{"compound": "Hg3Cu6As4S12", "space_group": "R3, No. 146", "system": "ε_[0001] = -1.5%, uniaxial", "method": "GGA-PBEsol", "lowest ω_opt(Γ) (< 0 if imaginary) [1/cm]": 37.26}
{"compound": "NiCoFe", "space_group": "Amm2, No. 38", "method": "EAM (force field)", "lowest ω_opt(Γ) (< 0 if imaginary) [1/cm]": 99.35}
{"compound": "nickeline (NiAs)", "system": "-2.4% equibiaxial strain in (0001)", "method": "SevenNet-0 (machine-learned potential)", "lowest ω_opt(Γ) (< 0 if imaginary) [1/cm]": 116.8}
{"compound": "GeSe", "system": "isolated sheet, in-plane strain: -1%, biaxial", "method": "GGA-PBE", "lowest ω_opt(Γ) (< 0 if imaginary) [1/cm]": 73.93}
{"compound": "PAsO4", "space_group": "Pnma, No. 62", "system": "-0.8% equibiaxial strain in (001)", "method": "r2SCAN+rVV10", "lowest ω_opt(Γ) (< 0 if imaginary) [1/cm]": 60.91}
{"compound": "K2Au2GeSe4", "space_group": "Fddd", "system": "on the lattice of K2Ag2GeSe4", "method": "GGA-PBE", "lowest ω_opt(Γ) (< 0 if imaginary) [1/cm]": 12.76}
{"compound": "Cs3HI2", "space_group": "P4/mmm, No. 123", "method": "PBE+D3(BJ)", "lowest ω_opt(Γ) (< 0 if imaginary) [1/cm]": -51.51}
{"compound": "WHfO4", "space_group": "Cmmm", "method": "PET-OMat-S (machine-learned potential)", "remark": "doubtful: it relaxed to a cell whose proportions differ from the given one's by over 8%", "lowest ω_opt(Γ) (< 0 if imaginary) [1/cm]": -358.7}
{"compound": "wurtzite InP", "space_group": "P63mc", "system": "+1% uniaxial strain along [0001]", "method": "r²SCAN", "lowest ω_opt(Γ) (< 0 if imaginary) [1/cm]": 54.90}
{"compound": "Bi2Th", "space_group": "P4/nmm, No. 129", "system": "at a pressure of 2 GPa", "method": "PET-OMat-S (machine-learned potential)", "lowest ω_opt(Γ) (< 0 if imaginary) [1/cm]": 39.65}
{"compound": "Ga2NP", "space_group": "P3m1, No. 156", "method": "MACE-MPA-0 (machine-learned potential)", "lowest ω_opt(Γ) (< 0 if imaginary) [1/cm]": 89.62}
{"compound": "Ga2AlN3", "space_group": "Imm2, No. 44", "system": "+0.5% equibiaxial strain in (001)", "method": "GGA-PBEsol", "lowest ω_opt(Γ) (< 0 if imaginary) [1/cm]": 174.8, "mean high-frequency relative permittivity": 5.458, "n_∞ (orientational average)": 2.336}
{"compound": "Nb3CN", "space_group": "R3m, No. 160", "method": "PET-OMAD-S (machine-learned potential)", "lowest ω_opt(Γ) (< 0 if imaginary) [1/cm]": 82.54}
{"compound": "In3Au3Sb2", "space_group": "Pmm2, No. 25", "method": "MACE-MPA-0 (machine-learned potential)", "lowest ω_opt(Γ) (< 0 if imaginary) [1/cm]": 10.38}
{"compound": "SnSi7", "space_group": "R3, No. 146", "system": "at a pressure of 3 GPa", "method": "GFN1-xTB (tight binding)", "lowest ω_opt(Γ) (< 0 if imaginary) [1/cm]": 60.30}
{"compound": "WO3", "space_group": "Pm-3m", "method": "rSCAN", "lowest ω_opt(Γ) (< 0 if imaginary) [1/cm]": -270.3}